compound; system; method; remark; ZPE(TS) − ZPE(initial state), H isotope [eV]; ZPE(TS) − ZPE(initial state), D isotope [eV]; ZPE(transition state) − ZPE(final state) for hydrogen [eV]; ZPE correction to the reverse activation energy (D) [eV]; zero-point vibrational energy (ZPVE) correction to the energy of reaction, with H [eV]; ZPE(final state) − ZPE(initial state), D isotope [eV]
threefold-coordinated As with a dangling bond (bonded to one Al, one Ga and one In) near the interface of Al₂O₃ on As-terminated (001) In₀.₅Ga₀.₅As; 1.0 Å into the In0.5Ga0.5As from interface 2, the lower As-terminated (001) face of In0.5Ga0.5As against Al2O3, total charge +1, reaction: As-H + H in a bond of the channel → bare As + H2; DFT-r2SCAN; "one path at one site in one model; the bonds that change differ from those named; more than one step, with one saddle converged; only H's modes are counted, with one too many at the saddle; not checked against measurements"; -0.055; -0.039; -0.023; -0.017; -0.032; -0.022
normal Hf-O bond near the interface of a-HfO₂ on a-InGaZn₄O₇; 1.7 Å into the amorphous HfO2 from interface 2, total charge 0, reaction: Hf-O + H2 → Hf-H + H-O; DFT-r2SCAN; "one path at one site in one model; only H's modes are counted, with one too many at the saddle; not checked against measurements"; -0.058; -0.041; -0.114; -0.081; 0.056; 0.040
normal O site near the interface of an amorphous Al₂O₃ film on amorphous InGaZn₄O₇; 2.6 Å into the amorphous InGaZn4O7 from interface 2, total charge +1, reaction: O-H → H on another O, sought towards the channel's middle; DFT-r2SCAN; "one path at one site in one model; only H's modes are counted, with one too many at the saddle; not checked against measurements"; 0.009; 0.006; 0.004; 0.003; 0.005; 0.004
normal Zn-O bond near the interface of a-HfO₂ on a-InGa₃Zn₂O₈; 0.3 Å into the amorphous HfO2 from interface 1, total charge 0, reaction: Zn-O + H2O → Zn-OH + H-O; DFT-r2SCAN; "one path at one site in one model; only H's modes are counted, with one too many at the saddle; not checked against measurements"; -0.005; -0.003; 0.002; 0.002; -0.007; -0.005